Q: What does DFT-r2SCAN give for c-BN (001) covered by zirconium disilicide?
A: The specific interface energy γ$_{i}$ is 2.83 J m-2.